First-principles data

Q: What does r²SCAN give for an In atom (bonded to 6 O; 2.83 Å from the defect) at an O vacancy holding two H (charge +2; as one H on metal and a hydroxyl; the missing O was bonded to 1 In, 1 Ga and 2 Zn; nearest metals Ga at 1.9 Å, Zn at 2.1 Å, Zn at 2.5 Å, In at 2.6 Å and Ga at 3.5 Å) in non-crystalline InGaZnO4 formed by cooling at 3 kelvin per picosecond (remark: not checked against measurements; a learned potential made the glass; includes a lasting rearrangement of the glass; without the cell's charged background, about 0.2 eV higher per unit of positive charge; with the core hole its sign may differ)?
A: The ΔEB(In 1s, initial state) with respect to the pristine-film In average is -0.05 eV and the defect-induced initial-state shift in the In 1s binding energy of the same atom is 0.34 eV.

Task: estimate the r2SCAN+rVV10 result for Ce-doped t-ZrO2 (P42/nmc, 12.5% Ce on cation sites) (stress-free, one quasi-random Zr28Ce4O64 cell) (remark: not checked against measurements).
Answer: BH 187 GPa and Hill shear modulus, GH 74 GPa